Si0.5Ge0.5(100)-(2×1), with one H on each dimer atom versus amorphous HfO2 with 6.7 OH per nm², initial uptake of tetrakis(dimethylamido)hafnium after the inhibitor (dimethylamino)trimethylsilane (100 Pa; a layer with a one-molecule gap in each cell wherever it stays), P_prec = 10 Pa | transition-state theory on r2SCAN+rVV10 (no better than guessing on published processes) (remark: this method missed its lab check on sticking probabilities; first steps on ideal surfaces, not a film's selectivity; one patch of a glass that a learned potential made; this approach missed its lab check on selectivity; uptake on H-terminated SiGe may be too low; uptake on HfO2 is rough) | log10 of the uptake rate on H-terminated SiGe over that on HfO2 (150 °C): -2.8 | log10 of the uptake rate on H-terminated SiGe over that on HfO2 (250 °C): -3.5